Calculated properties

We ran r²SCAN on the (100) surface of SrGe2O5 [P-1] (ending in O over Sr) and found that its surface energy γ is 0.92 J m-2. We ran RPA+ on HSE06's orbitals on Ti migration by the interstitial mechanism in ZrSiO4 (zircon-type, charge +2, unpaired electrons: 2) (remark: this method missed its lab check) and found that its migration energy barrier in the [0 0 1] direction is 0.32 eV. When K_{Ga} in α-GaN is calculated with HSE, the emission bandwidth at 300 K for electron capture by a center of charge -1 is 0.54 eV. When the ordered Sc₁.₅Al₀.₅N (101̄0) surface [P6₃/mmc, hexagonal] (top layer 0.5 Al (out of ScAl), then Sc (out of ScN), N (out of ScN), ScAl₀.₅ (out of ScAl) and ScN) is calculated with r²SCAN, the WF is 3.09 eV. When a neutral Co vacancy in Heusler Co2ZrSn [Fm-3m] (Co-rich) is calculated with r²SCAN, the E_f (unrelaxed) is 0.80 eV and the net magnetic moment change Δμ is -2.2 μB. We ran r²SCAN with HSE06 band edges on a vanadium dopant on a copper site in Cu₂HgSiSe₂S₂ [Fmm2, orthorhombic] (remark: further charges may be stable) and found that its (+1/+2) level relative to the valence band maximum is 0.61 eV and its (+1/+2) level's depth below the conduction band minimum is 0.71 eV. When S_{Ge} in Rb₂GeS₃ [C2/m, monoclinic] is calculated with HSE, the (-2/-1) level relative to the valence band maximum is 2.55 eV and the (-2/-1) level's depth below the conduction band minimum is 0.84 eV. We ran HSE on B migration by the interstitial mechanism in HfSiO4 [I41/amd] (zircon-type, charge +3) and found that its energy barrier for migration along [0 0 1] is 0.60 eV. We ran r²SCAN with HSE06 band edges on Ni_{Ge} in Ge₂ON₂ [Cmc2₁, orthorhombic] (in equilibrium with the phases into which the crystal would decompose) and found that its defect formation energy with E_F halfway between the VBM and CBM is 4.00 eV. When the FeAsS (100) surface [P2₁/c, monoclinic] (top layer As, then Fe) is calculated with r²SCAN, the E_CBM − E_SS (lowest unoccupied surface state) is 0.55 eV and the direction-averaged surface stress (tensile positive) is 0.8 N/m. We ran r²SCAN with HSE06 band edges on Ca_{Li} in Li₄Ca(BO₃)₂ [Pnnm, orthorhombic] (site 4g at 0.17 0.45 0, in the growth that favours it most) and found that its defect formation energy with E_F halfway between the VBM and CBM is 0.35 eV. We ran r²SCAN on the Cl_{Se}-V_{Se} associate in zincblende ZnSe [F4̄3m, cubic] (remark: the host may rearrange around Cl_Se–v_Se(+1)) and found that its (+1/+3) level relative to the valence band maximum is 0.53 eV. We ran HSE on Mo_{Te} in 2H-MoTe₂ (remark: further charges may be stable) and found that its (0/+1) level relative to the valence band maximum is 0.49 eV, its (0/+1) level's depth below the conduction band minimum is 0.72 eV, its (-1/0) level relative to the valence band maximum is 0.61 eV and its (-1/0) level's depth below the conduction band minimum is 0.60 eV. We ran r²SCAN on the CdSO₄ (010) surface [Cmcm, orthorhombic] (top layer 2 O, then S, from the bulk band edges) and found that its electron affinity χ is 4.82 eV. When S_{Zn} in ZnSc₂S₄ thiospinel is calculated with HSE (remark: further charges may be stable), the (+1/+2) level relative to the valence band maximum is 0.02 eV, the (+1/+2) level's depth below the conduction band minimum is 1.55 eV, the (0/+1) level relative to the valence band maximum is 0.42 eV and the (0/+1) level's depth below the conduction band minimum is 1.15 eV. When Pt_{Ga} in zincblende GaAs is calculated with r²SCAN with HSE06 band edges (remark: further charges may be stable), the ZPL for capture of a valence-band hole (initial charge state -1) is 0.73 eV, the Franck–Condon shift for hole capture at charge -1 is 0.15 eV, the average phonon energy ⟨ħω⟩ for hole trapping at a defect of charge -1 is 20 meV, the lower bound to the Huang-Rhys S factor for hole capture at a centre in charge state -1 is 7.5, the classical activation barrier to radiationless hole capture at a centre of charge -1 is 0.56 eV and the free-to-bound emission peak (radiative hole capture, initial q = -1) is 0.58 eV.